Simulation summary

DFT (PBEsol) gives SnSi5 in Cmc21 a density of states within about 0.4 eV of the Fermi energy of 0.079 states/eV per atom.

DFT-LDA gives BaMg<sub>2</sub>Ge<sub>2</sub> in I4/mmm a density of states within about 0.2 eV of the Fermi energy of 0.333 states/eV per atom.

rev-vdW-DF2 gives CrInSe3 in Cmc21 a net magnetic moment μ of 0.60 μB/atom.

In the lab, Sc4C3 (I-43d) shows a = 7.207 Å (cubic, anti-Th3P4 type, carbon-rich side, in equilibrium with higher carbide, diffraction). r2SCAN meta-GGA gives Sc<sub>4</sub>C<sub>3</sub> in I-43d an a of 7.203 angstrom.